Calculated properties

At the r²SCAN level, yttrium oxytelluride (space group P63/mmc, no. 194) shows a mean atomic volume of 19.0 Å³/atom.